Calculated properties

Rh_W substitutional defect in amorphous Ta40W35Si25, mean over sites
functional: r2SCAN
remark: not checked against measurements; a learned potential made the glass; only 2 sites gave a value
substitution energy (against bulk Rh and bulk W): -1.16 eV

one tin atom incorporated on the aluminum sublattice of CoAl at 4.1 Å below the Al/Co-terminated (110) face
functional: BEEF-vdW on rescaled rev-vdW-DF2 geometries
remark: the same calculation in rev-vdW-DF2 missed its lab check on pure metals
substitution energy (Sn taken from solid α-Sn, Al returned to solid Al): 2.00 eV

boron incorporated at one lattice site of the silicon plane that terminates the (112) surface of tetragonal WSi2, B relaxes off the site
functional: r2SCAN+rVV10 on rescaled rev-vdW-DF2 geometries
remark: the same calculation in rev-vdW-DF2 missed its lab check on pure metals
substitution energy (B taken from gaseous BH3 minus 3/2 H2, Si returned to solid Si): -0.46 eV
segregation energy (from the like site 4.4 Å deep, negative if this site is favored): -1.18 eV

one germanium atom incorporated on the titanium sublattice of Al3Ti at 1.3 Å below the aluminum-terminated (110) face, Ge relaxes off the site
functional: rev-vdW-DF2
remark: this method missed its lab check on pure metals
substitution energy (Ge taken from solid Ge, Ti returned to solid Ti): 1.89 eV
segregation energy (from the like site 4.0 Å deep, negative if this site is favored): -0.04 eV

Si-terminated NbSi2(10-12) slab with Pt substituted at one Si site 1.9 Å below the surface
functional: r2SCAN+rVV10 on rescaled rev-vdW-DF2 geometries
remark: the same calculation in rev-vdW-DF2 missed its lab check on pure metals
substitution energy (Pt taken from solid Pt, Si returned to solid Si): 0.78 eV
segregation energy (from the like site 4.1 Å deep, negative if this site is favored): -0.43 eV

Ta substituting for one Nb atom at a depth of 4.6 Å in Nb(110)
functional: r2SCAN+rVV10 on rescaled rev-vdW-DF2 geometries
remark: the same calculation in rev-vdW-DF2 missed its lab check on pure metals
substitution energy (Ta taken from solid Ta, Nb returned to solid Nb): -0.02 eV

Ni in place of one Ru atom 2.2 Å below the Ru/Si-terminated CsCl-type RuSi(110) surface
functional: BEEF-vdW on rescaled rev-vdW-DF2 geometries
remark: the same calculation in rev-vdW-DF2 missed its lab check on pure metals
substitution energy (Ni taken from ferromagnetic solid Ni, Ru returned to solid Ru): 0.71 eV
segregation energy (from the like site 4.2 Å deep, negative if this site is favored): -0.37 eV

In substituting for one Pd atom at a depth of 1.9 Å in Pd(100)
functional: r2SCAN+rVV10 on rescaled rev-vdW-DF2 geometries
remark: the same calculation in rev-vdW-DF2 missed its lab check on pure metals
substitution energy (In taken from gaseous InH3 minus 3/2 H2, Pd returned to solid Pd): -4.31 eV
segregation energy (from the like site 3.9 Å deep, negative if this site is favored): -0.12 eV

one titanium atom incorporated on the tantalum sublattice of TaSi2 at 1.2 Å below the silicon-terminated (10-12) face
functional: BEEF-vdW on rescaled rev-vdW-DF2 geometries
remark: the same calculation in rev-vdW-DF2 missed its lab check on pure metals
substitution energy (Ti taken from solid Ti, Ta returned to solid Ta): -0.37 eV
segregation energy (from the like site 4.2 Å deep, negative if this site is favored): -0.20 eV

Ni in place of one Cu atom 1.0 Å below the Al-terminated θ-CuAl2(001) surface
functional: r2SCAN+rVV10 on rescaled rev-vdW-DF2 geometries
remark: the same calculation in rev-vdW-DF2 missed its lab check on pure metals
substitution energy (Ni taken from ferromagnetic solid Ni, Cu returned to solid Cu): -1.05 eV
segregation energy (from the like site 3.5 Å deep, negative if this site is favored): -0.03 eV

single Cu-for-Ir substitution in the uppermost atomic plane of Ir(100)
functional: RPBE on rescaled rev-vdW-DF2 geometries
remark: the same calculation in rev-vdW-DF2 missed its lab check on pure metals; the real surface reconstructs, unlike this one
substitution energy (Cu taken from solid Cu, Ir returned to solid Ir): -0.18 eV
segregation energy (from the like site 3.8 Å deep, negative if this site is favored): -0.64 eV

Ga in place of one Al atom 5.5 Å below the Al-terminated γ-TiAl(110) surface, indices of the four-atom cell
functional: RPBE on rescaled rev-vdW-DF2 geometries
remark: the same calculation in rev-vdW-DF2 missed its lab check on pure metals
substitution energy (Ga taken from gaseous GaH3 minus 3/2 H2, Al returned to solid Al): -1.25 eV

Al in place of one Si atom in the top plane of the Mo/Si-terminated tetragonal MoSi2(110) surface
functional: r2SCAN+rVV10 on rescaled rev-vdW-DF2 geometries
remark: the same calculation in rev-vdW-DF2 missed its lab check on pure metals
substitution energy (Al taken from solid Al, Si returned to solid Si): -0.28 eV
segregation energy (from the like site 4.5 Å deep, negative if this site is favored): -0.43 eV

substitutional In at a top-layer Si site of the Si-terminated PtSi(011) surface, axes b < a < c
functional: RPBE on rescaled rev-vdW-DF2 geometries
remark: the same calculation in rev-vdW-DF2 missed its lab check on pure metals
substitution energy (In taken from gaseous InH3 minus 3/2 H2, Si returned to solid Si): -2.03 eV
segregation energy (from the like site 5.1 Å deep, negative if this site is favored): -1.04 eV

Sn in place of one Ni atom 0.2 Å below the Al/Ni-terminated NiAl(110) surface, Sn relaxes off the site
functional: r2SCAN+rVV10 on rescaled rev-vdW-DF2 geometries
remark: the same calculation in rev-vdW-DF2 missed its lab check on pure metals
substitution energy (Sn taken from solid α-Sn, Ni returned to ferromagnetic solid Ni): 0.30 eV
segregation energy (from the like site 4.2 Å deep, negative if this site is favored): -3.54 eV

Pd substituting for one Mo atom at a depth of 2.1 Å in Mo(110)
functional: rev-vdW-DF2
remark: this method missed its lab check on pure metals
substitution energy (Pd taken from solid Pd, Mo returned to solid Mo): 0.84 eV
segregation energy (from the like site 4.4 Å deep, negative if this site is favored): 0.00 eV

N in place of one Ta atom 3.7 Å below the N-terminated ε-TaN(10-11) surface, N relaxes off the site
functional: r2SCAN+rVV10 on rescaled rev-vdW-DF2 geometries
remark: the same calculation in rev-vdW-DF2 missed its lab check on pure metals; metastable, as a structure with a displaced host atom lies over 1 eV lower
substitution energy (N taken from gaseous NH3 minus 3/2 H2, Ta returned to solid Ta): 7.18 eV

Si substituting for one Al atom at a depth of 4.7 Å in Al(111)
functional: RPBE on rescaled rev-vdW-DF2 geometries
remark: the same calculation in rev-vdW-DF2 missed its lab check on pure metals
substitution energy (Si taken from solid Si, Al returned to solid Al): 0.48 eV

Br in place of one Si atom 3.3 Å below the Ni/Si-terminated NiSi(010) surface, axes b < a < c
functional: r2SCAN+rVV10 on rescaled rev-vdW-DF2 geometries
remark: the same calculation in rev-vdW-DF2 missed its lab check on pure metals
substitution energy (Br taken from gaseous HBr minus ½ H2, Si returned to solid Si): 3.46 eV
segregation energy (from the like site 5.0 Å deep, negative if this site is favored): -0.03 eV

W in place of one Al atom 2.2 Å below the Al/Rh-terminated RhAl(110) surface
functional: rev-vdW-DF2
remark: this method missed its lab check on pure metals
substitution energy (W taken from solid W, Al returned to solid Al): 2.67 eV
segregation energy (from the like site 4.3 Å deep, negative if this site is favored): -0.66 eV

N substituting for one Ru atom at a depth of 0.7 Å in Ru(10-10), N relaxes off the site
functional: RPBE on rescaled rev-vdW-DF2 geometries
remark: the same calculation in rev-vdW-DF2 missed its lab check on pure metals; metastable, as the impurity lies lower away from the site
substitution energy (N taken from gaseous NH3 minus 3/2 H2, Ru returned to solid Ru): 2.01 eV
segregation energy (from the like site 4.6 Å deep, negative if this site is favored): -2.30 eV

As substituting for one Rh atom at a depth of 1.8 Å in Rh(100)
functional: BEEF-vdW on rescaled rev-vdW-DF2 geometries
remark: the same calculation in rev-vdW-DF2 missed its lab check on pure metals
substitution energy (As taken from gaseous AsH3 minus 3/2 H2, Rh returned to solid Rh): -0.94 eV
segregation energy (from the like site 3.7 Å deep, negative if this site is favored): -0.18 eV

P-substituted C54-TiSi2(111) (Si-terminated, one Si → P, site depth 3.1 Å), axes a < b < c
functional: RPBE on rescaled rev-vdW-DF2 geometries
remark: the same calculation in rev-vdW-DF2 missed its lab check on pure metals; the clean surface is partly reconstructed
substitution energy (P taken from gaseous PH3 minus 3/2 H2, Si returned to solid Si): -0.07 eV
segregation energy (from the like site 4.4 Å deep, negative if this site is favored): 0.05 eV

Ru_Ni in the outermost plane of δ-Ni2Si(100) (Ni termination), axes b < a < c
functional: r2SCAN+rVV10 on rescaled rev-vdW-DF2 geometries
remark: the same calculation in rev-vdW-DF2 missed its lab check on pure metals; the clean slab may be magnetic
substitution energy (Ru taken from solid Ru, Ni returned to ferromagnetic solid Ni): 0.73 eV

Al-terminated Al3Ta(110) slab with Ta substituted at one Al site 1.1 Å below the surface
functional: r2SCAN+rVV10 on rescaled rev-vdW-DF2 geometries
remark: the same calculation in rev-vdW-DF2 missed its lab check on pure metals
substitution energy (Ta taken from solid Ta, Al returned to solid Al): 0.93 eV
segregation energy (from the like site 4.0 Å deep, negative if this site is favored): -0.06 eV

single Si-for-W substitution in the uppermost atomic plane of W(100)
functional: BEEF-vdW on rescaled rev-vdW-DF2 geometries
remark: the same calculation in rev-vdW-DF2 missed its lab check on pure metals
substitution energy (Si taken from solid Si, W returned to solid W): -1.54 eV
segregation energy (from the like site 4.6 Å deep, negative if this site is favored): -2.45 eV

Ru in place of one Sc atom 0.2 Å below the Al/Sc-terminated Al3Sc(111) surface
functional: BEEF-vdW on rescaled rev-vdW-DF2 geometries
remark: the same calculation in rev-vdW-DF2 missed its lab check on pure metals
substitution energy (Ru taken from solid Ru, Sc returned to solid Sc): 0.31 eV
segregation energy (from the like site 4.9 Å deep, negative if this site is favored): -1.11 eV

Sb in place of one Ti atom in the top plane of the Ti(0001) surface
functional: r2SCAN+rVV10 on rescaled rev-vdW-DF2 geometries
remark: the same calculation in rev-vdW-DF2 missed its lab check on pure metals; magnetic, but relaxed without spin
substitution energy (Sb taken from gaseous SbH3 minus 3/2 H2, Ti returned to solid Ti): -4.66 eV

Al_Ta substitutional defect in amorphous Ru50Ta50, mean over sites
functional: RPBE on r2SCAN geometries
remark: not checked against measurements; a learned potential made the glass; only 2 sites gave a value
substitution energy (against bulk Al and bulk Ta): -0.23 eV

Si-terminated ZrSi2(021) slab with B substituted at one Si site 0.4 Å below the surface, axes c < a < b, B relaxes off the site
functional: RPBE on rescaled rev-vdW-DF2 geometries
remark: the same calculation in rev-vdW-DF2 missed its lab check on pure metals
substitution energy (B taken from gaseous BH3 minus 3/2 H2, Si returned to solid Si): 0.39 eV
segregation energy (from the like site 5.3 Å deep, negative if this site is favored): -0.63 eV

N in place of one Pt atom in the top plane of the Pt(111) surface, N relaxes off the site
functional: BEEF-vdW on rescaled rev-vdW-DF2 geometries
remark: the same calculation in rev-vdW-DF2 missed its lab check on pure metals; metastable, as a structure with a displaced host atom lies lower
substitution energy (N taken from gaseous NH3 minus 3/2 H2, Pt returned to solid Pt): 2.36 eV
segregation energy (from the like site 4.6 Å deep, negative if this site is favored): -0.93 eV

Al-terminated RuAl(100) slab with Pd substituted at one Al site 5.8 Å below the surface
functional: rev-vdW-DF2
remark: this method missed its lab check on pure metals
substitution energy (Pd taken from solid Pd, Al returned to solid Al): 2.25 eV